Computed values

| compound | space group | case | functional | result |
|---|---|---|---|---|
| MnNiO2 | Cmmm | pressurized to 12 GPa | HSE06 | net magnetization 1.25 μB per atom |
| Fr2CaZnI6 | P-3m1 | - | AM05 | direction-averaged optical dielectric constant 3.828; long-wavelength index of refraction (isotropic average) 1.956; birefringence (n_e − n_o) 0.024 |